Calculated properties

Formula  Space group  Theory  Atomic volume [Å3/atom]
LiTlSnAs₂  P4̄m2, tetragonal  MACE-MPA-0 (machine-learned potential)  31